DFT results

orthorhombic Ca5 O12 V3 (space group Pnma, no. 62), (100) slab
functional: DFT (r2SCAN)
WF: 3.55 eV